First-principles data

1. amorphous In-Zn oxide (In:Zn = 2:1), In atom (bonded to 5 O; to 6 O without the defect; 3.78 Å from the defect) at an O vacancy (charge +2; the missing O was bonded to 3 In; nearest metals In at 2.0 Å, In at 2.0 Å, In at 2.2 Å, In at 3.4 Å and In at 3.4 Å): LAK on r2SCAN geometries (remark: such values missed their lab check, which had only other elements; a learned potential made the glass) C_Q (e²qQ/h) of ¹¹⁵In 276 MHz
2. amorphous indium-zinc oxide (5:1 In:Zn), In atom (neighbours O at 2.13, 2.20, 2.23, 2.23, 2.28 and 2.39 Å; nearest metal Zn at 2.87 Å; 2.4 Å from the defect) at an O vacancy (charge +2; the missing O was bonded to 4 In; nearest metals In at 1.8 Å, In at 2.4 Å, In at 2.9 Å, In at 3.0 Å and Zn at 3.2 Å): r2SCAN (remark: such values missed their lab check, which had only other elements; a learned potential made the glass) C_Q (e²qQ/h) of ¹¹⁵In -222 MHz, asymmetry parameter of the nuclear quadrupole interaction 0.44
3. amorphous indium-gallium oxide (3:1 In:Ga), In atom (bonded to 6 O; to 5 O without the defect; 3.27 Å from the defect) at interstitial H (charge -1; as H on metal; nearest metals Ga at 1.6 Å, In at 2.4 Å, In at 3.1 Å, In at 3.3 Å and Ga at 3.6 Å): r2SCAN (remark: such values missed their lab check, which had only other elements; a learned potential made the glass; usually not the lowest form at this charge; includes a lasting rearrangement of the glass) C_Q (e²qQ/h) of ¹¹⁵In 279 MHz, asymmetry parameter of the nuclear quadrupole interaction 0.28
4. amorphous phase of In-Ga-Zn-O with 3:2:1 cation stoichiometry, In atom (bonded to 5 O at 2.11 to 2.17 Å), defect-free, quenched sample 8: r2SCAN (remark: such values missed their lab check, which had only other elements; a learned potential made the glass) C_Q (e²qQ/h) of ¹¹⁵In 211 MHz, asymmetry parameter of the nuclear quadrupole interaction 0.31
5. amorphous indium-gallium oxide (2:1 In:Ga), In atom (neighbours O at 2.14, 2.14, 2.15, 2.17, 2.21 and 2.44 Å; nearest metal Ga at 3.18 Å; 2.62 Å from the defect) at interstitial H (charge +1; as a hydroxyl; nearest metals In at 2.5 Å, In at 2.6 Å, In at 2.8 Å, Ga at 2.8 Å and In at 3.1 Å): LAK on r2SCAN geometries (remark: such values missed their lab check, which had only other elements; a learned potential made the glass) C_Q (e²qQ/h) of ¹¹⁵In 131 MHz, asymmetry parameter of the nuclear quadrupole interaction 0.35